Computed values

Experiment gives CuGe2P3 (phase not stated) a density of 4.318 g/cm³. r2SCAN+rVV10 predicts that CuGe2P3 (Imm2, #44) has a mass density of 4.41 g/cc, an energy above the convex hull of competing phases of 5 meV/atom and a cohesive energy of 3.95 eV per atom.

DFT-r2SCAN gives the (221) surface of AuO2 (P42/mnm) a surface formation energy of 0.87 J m-2.

r2SCAN, from the Fermi surface predicts that ScTiB4 (P6/mmm, #191) has an average plasma frequency of 5.33 eV.

r2SCAN+U+rVV10 gives AlMoF6 (R-3) a K_0 of 43 GPa.

r2SCAN+rVV10 predicts that the (11-20) surface of Bi3ScS6 (R-3) has an ionization potential (IP) of 5.62 eV.

DFT-r2SCAN gives MgAl4Ti5N10(01-12) surface (P3m1, #156) a surface formation energy of 2.27 J m-2.

DFT-HSE06 gives AgAuSiSe3 (Cc) a calculated smallest direct band-gap energy E_g,dir of 2.41 eV.

Boltzmann equation in PET-OMat, on a structure that the potential relaxed and DFT didn't predicts that SmAlO3 (Pnma) (temperature: 300) has a wave-like tunneling fraction of κ_L at 300 K from the Boltzmann transport equation with a machine learning potential of 8.58 %, a Γ_4ph/Γ_total of heat-carrying modes (300 K, BTE, ML potential) of 3.8 %, a phonon mean free path at which the normalized cumulative κ_L reaches 0.5 (BTE with an MLFF, T = 300 K) of 55.2 nm, an a-axis lattice thermal conductivity at 300 K (BTE, machine-learned potential) of 7.12 W/(m·K), a lattice contribution to the thermal conductivity along b at 300 K (Boltzmann transport, ML interatomic potential) of 8.11 W/(m·K) and a lattice contribution to the c-axis thermal conductivity at 300 K from Boltzmann transport theory with a machine learning potential (MLP) of 9.43 W/(m·K).

rev-vdW-DF2 predicts that Zr2B2Bi (R-3m, #166) has a net spin moment of 0.00 Bohr magnetons per atom.

r2SCAN+rVV10 predicts that NaNbSiO5 (P21/c) has a K_0 of 94 GPa.

r2SCAN+rVV10 gives LiInSi (F-43m) a net spin moment of 0.00 Bohr magnetons per atom.

DFT-r2SCAN predicts that Zr3BeB5 (R32, #155) (spin-orbit: if heavy) has a ρ(300 K) for 8 nm × 8 nm wire (r2SCAN, SOC-corrected where applicable) of 22.4 micro-ohm cm.

r2SCAN+U with the gap of HSE06, with independent particles predicts that Cu3Ti2Ta2O12 (Pn-3, #201) has a film extinction coefficient at 193 nm of 1.16 and a film n at 193 nm of 2.19.

r2SCAN with the coupling to phonons predicts that Sc2ZrTiN4 (R-3m) has an electronic heat capacity coefficient γ_el (r2SCAN functional) of 8.63 mJ/(mol K²).

DFT-r2SCAN gives SrLaC4 (P2/c, #13) a mass density of 4.21 g/cc, a cohesive energy of 6.22 eV per atom and a N(E_F) of 0.28 per eV per atom.

DFT-r2SCAN gives orthorhombic CaZrO3 (Pnma) a net spin moment of 0.00 Bohr magnetons per atom.

r2SCAN+rVV10 predicts that ThOBr (P4/nmm) has a ΔH_f of -2.77 eV per atom.

DFT-r2SCAN gives Ti2NiSi2 (C2/m, #12) a shear modulus G of 80 GPa and a Young's modulus E of 207 GPa.

DFT-r2SCAN gives Ba2GaAl3S8 (Pm, #6) a calculated E_g of 3.88 eV.

HSEsol predicts that half-Heusler ZrIrSb has a net spin moment of 0.00 Bohr magnetons per atom.

r2SCAN+rVV10 predicts that Cs4Mg3Hg3Te8 (I222, #23) has a net spin moment of 0.00 Bohr magnetons per atom.

Meep, on r2SCAN predicts that Cr2Nb8Mo4O7 (P4/mmm, #123) has a wire-grid extinction ratio (ER) at λ = 365 nm of 34.7 dB and an optical transmission through the wire-grid polarizer (WGP) at 365 nm of 65 %.

DFT-r2SCAN predicts that the (11-20) surface of SrHfS3 (R-3) has a surface formation energy of 0.54 J m-2.

DFT-r2SCAN predicts that SnGe2O6 (P321, #150) has a calculated E_g of 2.51 eV.